Calculated properties

TPSS run on BiCuSeO (P4/nmm), (100) surface, 7.8 Å film (remark: doubtful: it includes the strain energy of another functional's geometry) finished: surface energy = 0.46 J/m2
PBEsol run on Heusler MnNi₂Sb (Fm3̄m), (110) surface plane, film thickness 8.4 Å finished: surface energy = 1.17 J/m2
PBEsol run on CsYHgSe₃ (Cmcm), (110) surface plane, film thickness 4.1 Å finished: surface energy = 0.47 J/m2
CHGNet 0.3.0 (machine-learned potential) run on chalcopyrite copper indium disulfide, (110) surface plane, film thickness 3.9 Å finished: surface energy = 0.20 J/m2
PBEsol run on calcium acetylide-II, (010) surface plane, film thickness 8.2 Å finished: surface energy = 0.92 J/m2
PBE run on ordered Hf₀.₅Zr₀.₅O₂ (I4₁/a), (110) surface plane, film thickness 5.4 Å (remark: doubtful: it includes the strain energy of another functional's geometry) finished: surface energy = 1.61 J/m2
PBEsol run on Ga₂AlPAs₂ (Imm2), (010) surface plane, film thickness 4.0 Å (remark: doubtful: it includes the strain energy of another functional's geometry) finished: surface energy = 0.63 J/m2
r²SCAN+D3(BJ) run on zinc-blende aluminium antimonide, (110) surface plane, film thickness 6.6 Å finished: surface energy = 0.81 J/m2
revTPSS run on rutile germanium oxide (P4₂/mnm), (001) surface plane, film thickness 5.8 Å (remark: doubtful: it includes the strain energy of another functional's geometry) finished: surface energy = 1.46 J/m2
SCAN run on yttrium monoaluminate (R3̄c), (112̄0) surface plane, film thickness 10.6 Å (remark: doubtful: it includes the strain energy of another functional's geometry) finished: surface energy = 1.60 J/m2
PBEsol run on GST-225 (Cm), (010) surface plane, film thickness 9.2 Å (remark: doubtful: it includes the strain energy of another functional's geometry) finished: surface energy = 0.31 J/m2
PBE run on ordered GeS₀.₅Te₀.₅ (Cm), (010) surface plane, film thickness 8.1 Å finished: surface energy = 0.19 J/m2
r2SCAN run on nickel monosilicide (Pmmn), (110) surface plane, film thickness 6.6 Å (remark: doubtful: it includes the strain energy of another functional's geometry) finished: surface energy = 1.05 J/m2
PBEsol run on TiTaNb₂C₄ (P4mm), (110) surface plane, film thickness 6.6 Å finished: surface energy = 1.70 J/m2
PBEsol run on AuSn₂ (Fm3̄m), (111) surface plane, film thickness 11.6 Å finished: surface energy = 0.47 J/m2
PBE run on SrAlGeH (P3m1), (112̄0) surface plane, film thickness 6.4 Å (remark: doubtful: it includes the strain energy of another functional's geometry) finished: surface energy = 0.86 J/m2